Computed values

amorphous indium gallium zinc oxide with an atomic ratio of In:Ga:Zn = 2:2:1, O atom (of a hydroxyl; neighbours Zn at 2.00 Å (which has 4 O), In at 2.18 Å (6 O); H at 0.976 Å; 0.98 Å from the defect) at interstitial H (charge +1; as a hydroxyl; nearest metals Zn at 2.4 Å, Zn at 2.4 Å, In at 2.7 Å, In at 3.4 Å and Ga at 3.5 Å), 1 eV broadening, energies calibrated against the measured ZnO peak | LAK with a full core hole on r2SCAN geometries (remark: not checked against measurements; a learned potential made the glass) | peak cross-section of the O K-edge absorption (1st of 3 peaks): 1.25 Mb | peak cross-section of the O K-edge absorption (2nd of 3 peaks): 1.18 Mb | peak cross-section of the O K-edge absorption (3rd of 3 peaks): 0.42 Mb
amorphous indium gallium zinc oxide with an atomic ratio of In:Ga:Zn = 3:1:1, O atom (neighbours Zn at 1.92 Å (which has 4 O), Zn at 1.94 Å (4 O), Zn at 1.96 Å (4 O), In at 2.17 Å (6 O); 2.98 Å from the defect) at an O vacancy (charge 0; the missing O was bonded to 2 In and 2 Zn; nearest metals In at 1.7 Å, Zn at 2.1 Å, In at 2.2 Å, Zn at 2.6 Å and Ga at 3.2 Å), 1 eV broadening, energies calibrated against the measured ZnO peak | r2SCAN with a full core hole (remark: not checked against measurements; a learned potential made the glass) | peak cross-section of the O K-edge absorption (1st of 2 peaks): 1.14 Mb | peak cross-section of the O K-edge absorption (2nd of 2 peaks): 0.41 Mb